Task: estimate the MACE-MPA-0 (machine-learned potential) result for PdCrO2 (C2/m) (-1.5% uniaxial strain along [010]).
Answer: strain-induced change in total energy 1.451 meV/atom and axial stress under uniaxial loading (tensile positive) -2.614 GPa

Task: estimate the SevenNet-0 (machine-learned potential) result for RbVMnO$_{6}$ (Imma) (biaxially strained by +2.25% in the (100) plane).
Answer: strain-induced change in total energy 6.124 meV/atom and avg. in-plane stress (+ = tension) 3.105 GPa

Q: What does MACE-MPA-0 (machine-learned potential) give for FePt (Imm2) (sheared by +3.6% between the [100] and [010] axes)?
A: The strain-induced change in total energy is 7.149 meV/atom and the τ is 4.507 GPa.

Q: What does PET-OMat-S (machine-learned potential) give for CoNiGeSi (P2$_{1}$) ((100) plane strained biaxially by -1.5%, remaining dimensions unchanged)?
A: The strain-induced change in total energy is 6.553 meV/atom and the avg. in-plane stress (+ = tension) is -6.110 GPa.

Task: estimate the PET-OMAD-S (machine-learned potential) result for SiMo$_{4}$Ge$_{7}$ (Pm) (biaxially strained by +1.5% in the (001) plane).
Answer: strain-induced change in total energy 7.317 meV/atom and avg. in-plane stress (+ = tension) 4.985 GPa

Q: What does PET-OMAD-S (machine-learned potential) give for layered LiCoO2 (R-3m) (+1.5% uniaxial strain along [0001])?
A: The strain-induced change in total energy is 1.185 meV/atom and the axial stress under uniaxial loading (tensile positive) is 3.235 GPa.

Task: estimate the PET-OMat-S (machine-learned potential) result for Hf3Zr2C4N (Cm) (-1% biaxial strain in the (100) plane).
Answer: strain-induced change in total energy 3.931 meV/atom and avg. in-plane stress (+ = tension) -5.155 GPa

Task: estimate the PET-OMat-S (machine-learned potential) result for TaAl (P4/mmm) (+2% uniaxial strain along [001], other dimensions held).
Answer: strain-induced change in total energy 5.320 meV/atom and axial stress under uniaxial loading (tensile positive) 5.048 GPa

Task: estimate the PET-OMAD-S+D3(BJ) (machine-learned potential) result for a sheet of MoWS$_{4}$ (uniaxial strain of +1.5% in the sheet plane, transverse to the shortest primitive vector).
Answer: strain-induced change in total energy 2.358 meV/atom and σ$_{2D}$ (uniaxial, tensile positive) 1.788 N/m

Task: estimate the CHGNet 0.3.0 (machine-learned potential) result for Nb2CN (Pm) (-3% biaxial strain in the (100) plane, other dimensions held).
Answer: strain-induced change in total energy 37.66 meV/atom and avg. in-plane stress (+ = tension) -19.28 GPa

Task: estimate the GGA-PBE result for δ-MoN (P63mc) (-1% uniaxial strain along [0001]) (remark: doubtful).
Answer: strain-induced change in total energy 2.052 meV/atom

Q: What does SevenNet-0 (machine-learned potential) give for a sheet of AgCrP$_{2}$Se$_{6}$ (uniaxially strained in-plane by +3.6%, normal to a shortest lattice vector, remaining dimensions unchanged)?
A: The strain-induced change in total energy is 4.370 meV/atom and the σ$_{2D}$ (uniaxial, tensile positive) is 1.082 N/m.

Q: What does Stillinger-Weber (force field) give for Cd$_{3}$Hg$_{3}$S$_{4}$Se$_{2}$ (Cm) (+0.8% strain applied along the [100] axis)?
A: The strain-induced change in total energy is 0.408 meV/atom and the axial stress under uniaxial loading (tensile positive) is 0.629 GPa.

Q: What does GGA-PBEsol give for In$_{2}$AlAsSb$_{2}$ (P3m1) (biaxially strained by -1.6% in the (0001) plane)?
A: The strain-induced change in total energy is 4.895 meV/atom and the avg. in-plane stress (+ = tension) is -1.632 GPa.

Task: estimate the GGA-PBE result for Cd$_{3}$ZnSe$_{2}$Te$_{2}$ (P3m1) (-3% strain applied along the [0001] axis).
Answer: strain-induced change in total energy 5.015 meV/atom and axial stress under uniaxial loading (tensile positive) -1.688 GPa

Task: estimate the PET-OMat-S+D3(BJ) (machine-learned potential) result for Pb$_{2}$ZrTiO$_{6}$ (Imm2) (sheared by +1.5% between the [010] and [001] axes).
Answer: strain-induced change in total energy 0.298 meV/atom and τ 0.560 GPa

Task: estimate the SevenNet-l3i5+D3(BJ) (machine-learned potential) result for In$_{4}$TeSe$_{2}$S (P3m1) (-2.4% strain applied along the [1$\bar{1}$00] axis).
Answer: strain-induced change in total energy 2.074 meV/atom and axial stress under uniaxial loading (tensile positive) -0.889 GPa

Q: What does r2SCAN+D3(BJ) give for TiSn$_{2}$S$_{4}$Se$_{2}$ (P3m1) (sheared by +2.25% between the [1$\bar{1}$00] and [0001] axes)?
A: The strain-induced change in total energy is 0.382 meV/atom and the τ is 0.238 GPa.

Q: What does MACE-MPA-0 (machine-learned potential) give for Cr2ZrTiN4 (Pmm2) (+1.5% uniaxial strain along [010], other dimensions held)?
A: The strain-induced change in total energy is 2.454 meV/atom and the axial stress under uniaxial loading (tensile positive) is 5.164 GPa.

Q: What does PET-OMat-S (machine-learned potential) give for CrGeTe2 (Pnnm) (+1.6% biaxial strain in the (001) plane, other dimensions held)?
A: The strain-induced change in total energy is 4.124 meV/atom and the avg. in-plane stress (+ = tension) is 1.554 GPa.

Task: estimate the PET-MAD-S 1.6 (machine-learned potential) result for a sheet of GeBiSbTe4 (+2% biaxial strain in its plane).
Answer: strain-induced change in total energy 4.989 meV/atom and average in-plane stress (tensile positive) 1.702 N/m

Task: estimate the MEAM (force field) result for MnFeCo2Ni4 (C2/m) (-1.2% uniaxial strain along [001]).
Answer: strain-induced change in total energy 1.126 meV/atom and axial stress under uniaxial loading (tensile positive) -2.723 GPa

Q: What does GGA-PBE give for Cd2AsCl (P3m1) (+2% biaxial strain in the (0001) plane)?
A: The strain-induced change in total energy is 5.627 meV/atom and the avg. in-plane stress (+ = tension) is 1.389 GPa.

Task: estimate the PET-OMat-S (machine-learned potential) result for Sn2HfGeN4 (Cm) (+2.25% uniaxial strain along [100], other dimensions held).
Answer: strain-induced change in total energy 4.120 meV/atom and axial stress under uniaxial loading (tensile positive) 3.559 GPa

Task: estimate the r²SCAN result for pyrochlore La$_{2}$Ti$_{2}$O$_{7}$ (Fd$\bar{3}$m) (uniaxial [110] strain of +1.5%, laterally clamped).
Answer: strain-induced change in total energy 2.498 meV/atom and axial stress under uniaxial loading (tensile positive) 4.513 GPa

Task: estimate the GGA-PBEsol result for MgBiVO$_{5}$ (P2$_{1}$/c) (biaxially strained by +0.8% in the (001) plane).
Answer: strain-induced change in total energy 0.605 meV/atom and avg. in-plane stress (+ = tension) 1.040 GPa

Q: What does PET-OMAD-S (machine-learned potential) give for Hf4TiN5 (C2/m) (+1.5% shear strain between [010] and [001])?
A: The strain-induced change in total energy is 1.564 meV/atom and the τ is 3.010 GPa.

Q: What does PBE+D3(BJ) give for WMoS$_{3}$Se (P3m1) ((0001) plane strained biaxially by -2.25%, remaining dimensions unchanged)?
A: The strain-induced change in total energy is 17.37 meV/atom and the avg. in-plane stress (+ = tension) is -6.953 GPa.

Q: What does r²SCAN give for gamma′-Fe4C (Pm-3m) (+3% biaxial strain in the (001) plane) (remark: doubtful: it includes the strain energy of another functional's geometry)?
A: The strain-induced change in total energy is -11.59 meV/atom.

Q: What does PET-MAD-S 1.6+D3(BJ) (machine-learned potential) give for SnMoS$_{4}$ (P$\bar{6}$m2) ((0001) plane strained biaxially by +1.5%, remaining dimensions unchanged)?
A: The strain-induced change in total energy is 7.018 meV/atom and the avg. in-plane stress (+ = tension) is 3.630 GPa.

Q: What does EAM (force field) give for MgCu2-type ZrW$_{2}$ ((001) plane strained biaxially by -3.6%, remaining dimensions unchanged)?
A: The strain-induced change in total energy is 82.76 meV/atom and the avg. in-plane stress (+ = tension) is -21.51 GPa.

Q: What does PET-OMAD-S (machine-learned potential) give for YGa$_{2}$AlN$_{4}$ (Pm) ((001) plane strained biaxially by +1.6%, remaining dimensions unchanged)?
A: The strain-induced change in total energy is 6.851 meV/atom and the avg. in-plane stress (+ = tension) is 5.179 GPa.